Computed values

GaN (P4_2/mnm, tetragonal)
functional: PBEsol on HSE06 bands with spin–orbit coupling
electron mobility at 300 K (mean over directions): 1559 cm²/(V s)
electron mobility at 300 K (in the basal plane): 1510 cm²/(V s)
electron mobility at 300 K (along c): 1656 cm²/(V s)
hole mobility at 300 K (mean over directions): 66.14 cm²/(V s)
hole mobility at 300 K (in the basal plane): 75.46 cm²/(V s)
experimental value: GaN (2H, P63mc): electron mobility 900 cm²/(V s) (300 K, donor density 1e16 cm-3); GaN (P63mc): electron mobility 1000 cm²/(V s) (bulk); GaN (wurtzite, P63mc): electron mobility 1200 cm²/(V s) (bulk), hole mobility 30 cm²/(V s) (highest value), hole mobility 30 cm²/(V s) (300 K)

Al3P2As (P6_3mc, hexagonal)
functional: GFN1-xTB (tight binding)
lowest optical phonon at the zone centre (negative if imaginary): 42.37 cm⁻¹

CuGaSeS (Cc, monoclinic)
functional: DFT (LDA)
formation energy: -0.57 eV/atom

ZrCu2Ga (Fm-3m, cubic), -1.5% axial strain in the [111] direction
functional: SevenNet-0 (machine-learned potential)
remark: without LO-TO splitting
highest zone-center phonon frequency: 177 cm-1

CaAlF6 (Fm-3m, cubic), +1.5% axial strain in the [111] direction
functional: DFT-PBEsol
volume: 16.5 Å³/atom

Mg3Zn4O7 (R3m), +2% biaxial strain in the (0001) plane
functional: DFT (r2SCAN)
lattice constant a: 3.290 Å
lattice constant c: 54.29 Å
density: 4.371 g/cm³
mean distance to the nearest neighbour: 1.980 Å
shortest distance from Mg to its first shell of neighbours: 1.979 Å
longest distance from Mg to its first shell of neighbours: 1.998 Å

TiV2CN2 (P3m1, trigonal)
functional: hybrid DFT (HSE06)
formation energy: -0.96 eV/atom

Sc2Ni2Te (P-6m2, hexagonal)
functional: DFT (r2SCAN)
formation energy: -0.73 eV/atom

LaSnN2I (P2_1/m, monoclinic), under an applied pressure of 2 GPa
functional: DFT-PBEsol
calculated smallest direct gap: 1.350 eV

ordered Mg0.2Cd0.2Hg0.6S (R3m, rhombohedral), (10-10) biaxial strain, ε = -1.5%
functional: DFT (r2SCAN)
strain normal to the (10-10) plane: 1.733 %

ScTaN2 (R3m, rhombohedral)
functional: OFR2
density of states within about 0.2 eV of the Fermi level: 0.036 states/eV per atom

Nd3SnN (Pm-3m)
functional: DFT-PBEsol
density: 8.148 g/cm³
mean distance to the nearest neighbour: 2.635 Å
lattice constant a: 4.866 Å
mean distance from the Sn site to its 12 nearest neighbours: 3.441 Å
experimental value: a = 4.947 Å (cubic antiperovskite)

Cs2NaInBr5Cl (I4mm)
functional: r²SCAN+D3(BJ)
remark: doubtful
hole mass (harmonic mean over directions): 1.240 m_e

SnSe2 (P21)
functional: DFT-PBEsol
remark: without LO-TO splitting
highest zone-center phonon frequency: 236 cm-1

Ba3La4S9 (R3, rhombohedral)
functional: AM05
mean electron effective mass: 1.18 m_e

ordered Mg0.25Hg0.5Zn0.25Te (P-4m2, tetragonal)
functional: TPSS
calculated smallest direct gap: 0.510 eV

AgInSnTe3Se (P1, triclinic)
functional: rMS-RPBEl
calculated band gap: 0.79 eV

Ti3Ta3C4Si2 (P3m1, trigonal)
functional: DFT-PBEsol
elastic constant C33: 353.1 GPa
elastic constant C44: 183.6 GPa
Poisson's ratio (Hill average): 0.243
longitudinal speed of sound in a polycrystal: 6.780 km/s
transverse speed of sound in a polycrystal: 3.949 km/s
elastic Debye temperature: 566.1 K

CsKSe (R-3m)
functional: DFT-PBEsol
remark: without LO-TO splitting
highest zone-center phonon frequency: 128 cm-1

BeAg2PbSe4 (I-4, tetragonal)
functional: hybrid DFT (HSE06)
volume: 25.3 Å³/atom

Ag2WSe4 (I-42m, tetragonal)
functional: DFT (LDA)
formation energy: -0.14 eV/atom

BeCN2 (I-4m2, tetragonal), under an applied pressure of 5 GPa
functional: DFT (r2SCAN)
lowest optical phonon at the zone centre (negative if imaginary): 364.6 cm⁻¹

Zn3Ag3Al2 (P-62m, hexagonal)
functional: hybrid DFT (HSE06)
remark: doubtful: it includes the strain energy of another functional's geometry
formation energy: 0.06 eV/atom

La2Rh3Ge (R-3m)
functional: DFT-PBEsol
resistivity times mean free path, ρλ (in the basal plane): 16.65 10⁻¹⁶ Ω m²
resistivity times mean free path, ρλ (along c): 10.28 10⁻¹⁶ Ω m²
Poisson's ratio (Hill average): 0.378